DFT results

Formula; Symmetry; Theory; Elastic constant C44 [GPa]; Elastic constant C55 [GPa]; Elastic constant C66 [GPa]
Al₃InLa₂; Fmmm, no. 69; r²SCAN; 53.4; 47.9; 47.9